Simulation summary

Cu4SiGeSe6 [#8]
functional: r²SCANh
remark: doubtful: it includes the strain energy of another functional's geometry
energy of mixing from Cu2SiSe3 and Cu2GeSe3 in the Cmc21 structure: -0.495 meV/atom